Ir2PuSi2 in #129, uniaxially strained by +2.25% along [110], zero transverse strain by r2SCAN (remark: not the ground state) => density of states within about 0.2 eV of the Fermi energy 0.748 states/eV per atom, near-E_F spin polarization 34.86 %, maximum local spin moment 4.860 μB, E_strained − E_unstrained 7.231 meV per atom, uniaxial stress σ (positive in tension) 5.797 GPa
Ta4Ni in I4/m by PBEsol => density of states within about 0.2 eV of the Fermi energy 1.067 states/eV per atom
Cd2InSc3 in #123, under biaxial strain of +2.4% in the (100) plane by PBEsol => density of states within about 0.2 eV of the Fermi energy 1.006 states/eV per atom, E_strained − E_unstrained 4.060 meV per atom, average in-plane normal stress (+ tensile, − compressive) 1.501 GPa
AgAuHf2 in #51 by r2SCAN => density of states within about 0.2 eV of the Fermi energy 0.476 states/eV per atom
ordered Cd0.5Zn0.5O in #141 by LDA => density of states within about 0.2 eV of the Fermi energy 0.107 states/eV per atom
C3Ru2Ta2 in #12 by EV93 => density of states within about 0.2 eV of the Fermi energy 0.358 states/eV per atom
C2Cr2Hf3N3 in #160 by HSE06 => density of states within about 0.2 eV of the Fermi energy 0.259 states/eV per atom, near-E_F spin polarization 34.97 %, maximum local spin moment 2.557 μB
GaNb2 in #139 by TPSS => density of states within about 0.2 eV of the Fermi energy 0.977 states/eV per atom, average electron speed at the Fermi level 2.757 10⁵ m/s